Simulation summary

| formula | case | functional | remark | result |
|---|---|---|---|---|
| V_O–H complex near the Si(001)/Si4O5N2 interface | within non-crystalline Si4O5N2, 4.7 Å from interface no. 1 | HSE06 hybrid DFT | one site in one model; the passivant doesn't stay bonded at the defect; the defect moves or rebonds away from this site; its rebonding leaves an atom further out short of a bond; its depth differs with its charge; this method missed its lab check | Fermi contact coupling of 29Si at the atom carrying the most spin, charge state +2 -1056.4 MHz |
| C_i near the SiO2/4H-SiC(1-100) interface | 0.9 Å into the 4H-SiC from interface 1, bonded to 3 C at charge +2, bonded to 3 C + 1 Si at charge -2 | HSE06 hybrid DFT | one site in one model; the defect moves or rebonds away from this site; this method missed its lab check | Fermi contact coupling of 29Si at the atom carrying the most spin, charge state +1 -995.3 MHz |